DFT results

With HSE06 with spin-orbit coupling, we obtain for ZrSnSe4 [#164] a HSE06 VBM valley splitting of 0.000 meV, a Rashba-like share of the spin pattern at the bottom of the conduction band (HSE06 hybrid functional) of 0.00 % and a Rashba-like share of the spin pattern at the top of the valence band (HSE06 hybrid functional) of 0.00 %. With HSE06 with spin-orbit coupling, we obtain for Ga2AlN3 [#44] a HSE06 VBM valley splitting of 0.000 meV, a Rashba-like share of the spin pattern at the bottom of the conduction band (HSE06 hybrid functional) of 0.00 % and a Rashba-like share of the spin pattern at the top of the valence band (HSE06 hybrid functional) of 0.00 %. Calculations on Ga3O3(AsO4) [#160] with HSE06 with spin-orbit coupling yield a HSE06 VBM valley splitting of 0.000 meV, a Rashba-like share of the spin pattern at the bottom of the conduction band (HSE06 hybrid functional) of 0.00 % and a Rashba-like share of the spin pattern at the top of the valence band (HSE06 hybrid functional) of 0.00 %. Calculations on Sr3InSbO7 [#107] with HSE06 with spin-orbit coupling yield a HSE06 VBM valley splitting of 0.000 meV.